Within HSE06 on r2SCAN+rVV10 geometries, an isolated slab with 5 metal-atom layers built from bulk ferroelectric Pca21 Hf0.5Zr0.5O2 in the (110) orientation (polar axis c, Hf and Zr in alternate planes, bare) (remark: not checked against measurements; the k-mesh can miss a band edge) is found to have an ionisation energy (face with the higher vacuum level) of 6.48 eV, an ionisation energy (face with the lower vacuum level) of 6.20 eV, an electron affinity (face with the higher vacuum level) of 1.72 eV, an electron affinity (face with the lower vacuum level) of 1.43 eV and a computed band gap (counting any surface states) of 4.77 eV.
The ligand transfer F* + SiHCl(CH3)2 → Cl* + SiHF(CH3)2, which hands Cl to a top Hf atom (originally bonded to 5 F and 1 O) on amorphous-phase HfO2, θ(F) = 6.7 nm⁻² (1.19 nm² cell) was studied in r2SCAN+rVV10 (remark: one patch of a glass that a learned potential made; the surface is metastable, as it has a lower form), where its zero-point correction to the activation barrier (from the adsorbed state) equals 0.00 eV, its zero-point correction to the transition-state energy (relative to the separated reactants) equals 0.03 eV, its zero-point correction to the adsorption energy before reaction equals 0.03 eV and its zero-point correction to the reaction energy (from the separated reactants to the separated products) equals 0.00 eV.
electron-attachment-induced dissociation of gaseous CF3CO into F and isomerized CF2CO⁻ (parent molecule: trifluoroacetyl radical) was studied in r2SCAN-D4//ωB97X-D3(BJ) (remark: not checked against measurements), where its thermochemical threshold energy at 0 K equals 2.51 eV.
monoclinic (P21/c) Hf0.5Zr0.5O2 with Ta on 3.12% of the cation sites and N on 1.56% of the anion sites (stress-free, one quasi-random Zr16Hf15TaO63N cell) was studied in r2SCAN+rVV10 (remark: not checked against measurements), where its shortest edge of the pseudocubic cell equals 5.108 Å, its middle edge of the pseudocubic cell equals 5.199 Å and its longest edge of the pseudocubic cell equals 5.282 Å.
Within r2SCAN+rVV10, the reaction SiH3CH3(g) → SiH2CH3* + H* (dissociative adsorption; SiH2CH3 goes to the Ge atom and H to the Si atom) at two neighbouring rebonded atoms at a step's foot (bare Si and bare Ge) on stepped silicon (001)-(2×1) surface, rebonded SB edge structure, all other surface sites capped by H (4.73 nm² cell) (remark: not checked against measurements) is found to have an adsorption energy before reaction (negative if bound) of -0.53 eV and a reaction energy (from the separated reactants to the product) of -2.35 eV.
the gas-phase reaction SiF3(NEtMe) → SiF3(NHMe) + C2H4 was studied in transition-state theory on ωB97M-V//PBE0-D3(BJ) (remark: not checked against measurements), where its log10 of the high-pressure rate constant in s⁻¹ (200 °C) equals -21.2, its log10 of the high-pressure rate constant in s⁻¹ (300 °C) equals -15.1 and its log10 of the high-pressure rate constant in s⁻¹ (400 °C) equals -10.8.
Within DFT-r2SCAN, Si3Ge:Al (P-4m2, [Al] = 1.9×10²⁰ cm⁻³, 1.56% of Ge sites) (ordered alloy, periodic array of neutral dopants, at the undoped r2SCAN lattice) (remark: the same calculation in HSE06 missed its lab check) is found to have a change from spin-orbit coupling in the optical effective mass (undoped host with as many holes in rigid bands) of 13 %.
a parallel bilayer of InSe in AbbA BccB stacking (at -2% biaxial strain, sites lettered from the bottom, anions in capitals) was studied in r2SCAN+rVV10 (remark: not checked against measurements), where its interlayer spacing between the facing atomic planes equals 3.167 Å, its electrostatic potential step (vacuum above minus below) equals -6.5 mV, its interlayer shear mode of rigid layers equals 11.9 cm-1, its interlayer breathing mode of rigid layers equals 22.3 cm-1, its mean electrostatic potential at the upper layer's atoms minus the lower's equals -6.6 mV and its electron transfer from the lower layer to the upper equals 0.37 ×10¹² cm⁻².
Within r2SCAN+rVV10, the reaction Zr* + 4 F* + 4 CF3COOH(g) → Zr vacancy + Zr(CF3COO)4(g) + 4 HF(g) at a top Zr atom (originally bonded to 6 F) on β-phase ZrF4(100) (1.54 nm² cell) (remark: this method missed its lab check on which materials etch) is found to have an overall reaction energy per atom removed of 4.20 eV.
interstitial H in amorphous Ga-Zn oxide (Ga:Zn = 5:1) (charge -1, with H bonded to Ga at 1.55 Å, and 2.36 Å from the nearest O) was studied in DFT-r2SCAN (remark: a learned potential made the glass; this method's wavenumbers just missed their lab check), where its highest harmonic wavenumber of H equals 1917 cm-1 and its Bader charge of H equals -0.40 e.
Within DFT-PBEsol, a magnesium atom occupying a silicon lattice site (Mg_Si) in titanium disilicide (space group Fddd, No. 70) (with a the shortest axis and c the longest) (remark: not checked against measurements) is found to have a formation energy relative to that of Mg's most stable site (extreme Ti-rich limit, where a native defect costs no energy) of 0.00 eV, a formation energy relative to that of Mg's most stable site (extreme Si-rich limit, where a native defect costs no energy) of 3.09 eV and a formation energy relative to that of Mg's most stable site (chemical potentials midway between their two extremes) of 0.44 eV.
Within rev-vdW-DF2//r2SCAN+rVV10, the etch step (*O)(*Si)(*SiCl)SiCl + Cl2(g) → (*O)(*Si)SiCl2 + *SiCl2 (Cl2 breaking the Si-Si dimer bond; O inserted in one of its back bonds) on (2×1)-reconstructed Si(100) surface with each dimer atom capped by a single Cl (1.18 nm² cell) (remark: not checked against measurements) is found to have an adsorption energy before reaction (negative if bound) of -0.21 eV.
the reaction H2* → 2 H* on Si-terminated HfSi(210) (axes b < c < a) was studied in optB88-vdW//rev-vdW-DF2 (remark: the same calculation in rev-vdW-DF2 missed its lab check), where its activation barrier from the adsorbed reactant equals 0.62 eV and its energy of the transition state relative to the gas-phase reactant equals 0.25 eV.
Within r2SCAN+rVV10, the reaction Si-O + HF → Si-F + H-O of one molecule with one Si-O bond in fluorinated silica glass (SiOF) at 7 at.% F (simulated as Si36F8O68) (at one 1.62 Å bond picked for a low transition state, with the attacked Si bonded to 1 F and 3 O, and the leaving O to 2 Si at an angle of 122° to the bond) (remark: the glass is a bond-switching model; the attacked bond doesn't fully break) is found to have a zero-point correction to the transition-state energy (relative to the free gas and the empty glass) of 0.00 eV and a zero-point correction to the reaction energy (from the free gas and the empty glass) of 0.09 eV.
HCOOH adsorbed on hydroxylated wurtzite ZnO(10-10), with 3.0 terminal OH, 3.0 bridging OH and 3.0 H2O per nm² (coverage 0.75 per nm², reacted: split into CHO2 (on Zn) and H (on O), 1 O-H bond opened) was studied in RPBE-D3//r2SCAN+rVV10 (remark: not checked against measurements; other products may be lower), where its reactive adsorption energy from the gas (negative if exothermic) equals -0.82 eV.
the gas-phase reaction Mn(allyl)2 → Mn(allyl) + allyl was studied in a collision-limit estimate on ωB97M-V//PBE0-D3(BJ) (remark: not checked against measurements; a ground state's spin is unsure), where its log10 of an upper bound on the high-pressure rate constant in s⁻¹ (200 °C) equals -4.5, its log10 of an upper bound on the high-pressure rate constant in s⁻¹ (300 °C) equals -0.2 and its log10 of an upper bound on the high-pressure rate constant in s⁻¹ (400 °C) equals 2.8.
Within ωB97M-V/SMD//B3LYP-D4 with 12 explicit outer waters, the aqueous equilibrium [Fe(OH)3(H2O)]⁻ ⇌ [Fe(OH)4]²⁻ + H⁺ (remark: this method missed its lab check; the method's mean absolute error on like measurements is 1.6 log units) is found to have a pKa at 25 °C of 13.2 and a standard Gibbs energy of reaction at 25 °C of 75.2 kJ/mol.
Within r2SCAN+rVV10, an N atom (in C2H6N; bonded to 2 C, and to Al of the surface) of the adsorbed product of the step SiMe2(NMe2)2 → SiMe2(NMe2)* + NMe2* on pristine (0001) facet of α-phase Al2O3 (coverage 0.73 per nm²) (remark: the product may have lower forms) is found to have a bond length N-C of 1.44 Å, a bond length N-Al (to the surface) of 1.82 Å and a height above the adsorbate-free surface's top heavy atom of 2.3 Å.
diffusion of the Al vacancy along the coincidence interface of NiAl(110) with bcc Ta(110) (matched at 2:3 surface cells, rotated by 0°, Ta strained by 0.1% and 0.1%) was studied in DFT-r2SCAN (remark: this method missed its lab check; an idealized interface), where its migration barrier (along [001]) equals 1.86 eV, its migration barrier (along [1-10]) equals 2.14 eV, its migration barrier in the easiest direction minus the bulk's equals -0.13 eV and its migration barrier in the easiest direction minus the bulk's, plus the segregation energy equals -0.41 eV.
Within HSE06-D3//r2SCAN+rVV10, hexafluorobutadiene adsorbed on bare anatase TiO2(101) (coverage 0.86 per nm², reacted: 2 of its F on 1 Ti, rearranged, and in the adsorbate 1 C-C bond formed) (remark: not checked against measurements; other products may be lower) is found to have a reactive adsorption energy from the gas (negative if exothermic) of -1.07 eV.
Nb3Ru5B2 (space group P4/mbm) (r2SCAN structure) was studied in PBEsol + Boltzmann transport with a constant relaxation time (remark: the same calculation in r2SCAN missed its lab check on Hall coefficients for a constant mean free path; so anisotropic that a polycrystal's value can lie far from the mean), where its ordinary weak-field Hall coefficient at 295 K (negative if electron-like) (field along a) equals 0.613 ×10⁻¹⁰ m³/C, its ordinary weak-field Hall coefficient at 295 K (negative if electron-like) (field along c) equals 44.5 ×10⁻¹⁰ m³/C and its ordinary weak-field Hall coefficient at 295 K (negative if electron-like) (averaged over directions) equals 15.2 ×10⁻¹⁰ m³/C.
CO on the Al-terminated (110) surface of Al3Ta was studied in r2SCAN+rVV10//rev-vdW-DF2 (remark: the same calculation in rev-vdW-DF2 missed its lab check on binding energies), where its harmonic free energy of adsorption at 10 Pa (200 °C) equals 0.22 eV, its harmonic free energy of adsorption at 10 Pa (300 °C) equals 0.45 eV and its harmonic free energy of adsorption at 10 Pa (400 °C) equals 0.68 eV.
Within ωB97M-V/SMD//B3LYP-D4, the second transition state in the aqueous cleavage of the Sc-N bond of Sc(OH)2(H2O)-NHSc(OH)2(H2O) (a cluster model of ScN) by F⁻ (3 further explicit waters, etchant at 1 mol/L, a path on which the metal first binds the new group; at this point: Sc-N breaks and H transfer) is found to have a Sc-N Wiberg bond order (bond to the leaving group) of 0.14, an intrinsic atomic orbital charge on the central Sc of 1.38 e and an intrinsic atomic orbital charge on the leaving N of -1.02 e.
Within optB88-vdW//rev-vdW-DF2, Co(cyclo[CCHCHCHCH])Cp adsorbed on Al/Co-terminated CoAl(110) (remark: the same calculation in rev-vdW-DF2 missed its lab check) is found to have a formation energy (against Co(s), CH4(g) and H2(g)) of 10.04 eV.
Within HSE06 (relaxed in HSE06) + transition-state theory with r2SCAN prefactors, V_O in a-Ga-Zn-O (Ga:Zn = 1:1) (162-atom sample no. 3) (remark: a learned potential made the glass; not checked against measurements) is found to have an activation energy of the defect's diffusivity (charge +2, 100 to 400 °C) of 1.59 eV and a log10 of the diffusivity's Arrhenius prefactor in cm²/s (charge +2, 100 to 400 °C) of 0.2.
Within LAK on r2SCAN geometries, an O atom (bonded to 1 In, 1 Ga and 1 Zn; 3.88 Å from the defect) at an O vacancy holding one H (charge -1; as H on metal; the missing O was bonded to 2 In and 1 Zn; nearest metals In at 1.8 Å, In at 1.8 Å, Zn at 2.0 Å, Ga at 3.0 Å and Ga at 3.4 Å) in amorphous phase of InGaZnO4 (3 K/ps quench) (remark: such values missed their lab check; a learned potential made the glass; metals trap two of the electrons, and in HSE06 such forms are almost never as stable as charge +1) is found to have a quadrupole coupling C_Q of ¹⁷O of 3.74 MHz.
SiI(CH3)3(a) → SiI(CH3)2(a) + CH3(a) on the copper (111) surface was studied in optB88-vdW//rev-vdW-DF2 (remark: the same calculation in rev-vdW-DF2 missed its lab check; only an estimate, as no saddle converged), where its activation barrier from the adsorbed reactant equals 1.11 eV and its energy of the transition state relative to the gas-phase reactant equals 0.34 eV.
Within rev-vdW-DF2//r2SCAN+rVV10, Zr(NMe2)4 adsorbed on α-cristobalite SiO2(101) with 4.9 Si-CH3 per nm² (coverage 0.61 per nm², intact) (remark: not checked against measurements) is found to have an adsorption energy (negative if bound) of -0.51 eV.
A Mo atom (bonded to 6 F, and to Ti of the surface) of intact adsorbed MoF6 on TiN(111), with a full layer of O in the places of the next N, and H on one O in three (coverage 1.08 per nm²) was studied in RPBE ΔSCF on r2SCAN+rVV10 geometries (remark: not checked against measurements; an idealized termination; may be in another magnetic state; a bond of the surface opens; less sure for a transition metal in a compound), where its core-level Mo 3d5/2 binding-energy shift (relative to Mo bonded to 6 F in gaseous MoF6, after adding the adsorbate-free surface's work function) equals -10.06 eV.
Tetrakis(ethylmethylamido)hafnium adsorbed on bare Ru(0001) (1.01 nm² cell, gas at 10 Pa) was studied in transition-state theory on rev-vdW-DF2//r2SCAN+rVV10 (remark: this method missed its lab check on desorption; crowded by its periodic images), where its log10 of the equilibrium fractional coverage by the intact molecule, ignoring reactions (250 °C) equals 0.0.
wurtzite AlN with B on 16.7% of the cation sites (stress-free, one quasi-random Al40B8N48 cell) was studied in DFT-r2SCAN, where its longitudinal sound speed along c at open circuit equals 11.19 km/s.
a wurtzite Al0.67Sc0.33N(0001) thin-film capacitor with its top and bottom Ir(110) electrodes shorted together (8 cation planes thick, ordered alloy with zigzag chains of the rarer cation, fcc Ir strained to fit the film, abrupt single-domain model) was studied in PBEsol with a finer k-mesh on r2SCAN+rVV10 geometries (remark: the same calculation in HSE06 missed its lab check), where its electron barrier (interface that the polarization points away from) equals 1.49 eV, its electron barrier (interface that the polarization points toward) equals 0.92 eV, its hole barrier (interface that the polarization points away from) equals 1.16 eV and its hole barrier (interface that the polarization points toward) equals 1.73 eV.